Calculated properties

wurtzite GaN [P63mc], interstitial Ti, charge +1, spin 3/2, about C3v symmetry, nucleus: N with 4 Ga at 1.92 to 2.05 Å and 1 Ti at 2.18 Å, 2.18 Å from the atom with the most spin, mean of 3 alike by PBEsol on HSE06 geometries (remark: the ground state is unsure) → a_iso(¹⁴N) 4.73 MHz, ¹⁴N anisotropic hyperfine constant b (A∥ = a + 2b) -0.83 MHz, ¹⁴N nuclear quadrupole coupling constant 0.27 MHz, N↑ − N↓ in the atom's Voronoi cell 0.128 electrons